{"formula": "manganese(IV) sulfate", "sg": "R3", "xc": "r2SCAN+U", "average Bader charge of Mn [e]": 2.10, "average Bader charge of S [e]": 4.06, "average Bader charge of O [e]": -1.28}
{"formula": "BaCa₂BiAs", "sg": "P4mm", "xc": "r2SCAN+rVV10", "average Bader charge of Ba [e]": 1.34, "average Bader charge of Ca [e]": 1.38, "average Bader charge of Bi [e]": -2.01, "average Bader charge of As [e]": -2.08}
{"formula": "RbBeTiTe3", "sg": "P21/m", "xc": "r2SCAN+rVV10", "average Bader charge of Rb [e]": 0.79, "average Bader charge of Be [e]": 1.55, "average Bader charge of Ti [e]": 1.44, "average Bader charge of Te [e]": -1.26}
{"formula": "Na2PbV2O7", "sg": "R32", "xc": "r²SCAN", "average Bader charge of Na [e]": 0.90, "average Bader charge of Pb [e]": 1.52, "average Bader charge of V [e]": 2.25, "average Bader charge of O [e]": -1.12}